DFT results

crystal  space group  method  D_calc [g/cm³]  signed distance to the hull of all other phases (positive above) [meV/atom]  cohesive energy (E_coh) [eV/atom]
rhombohedral LiBiS₂  R3̄m  r2SCAN+rVV10  5.49  -10  3.44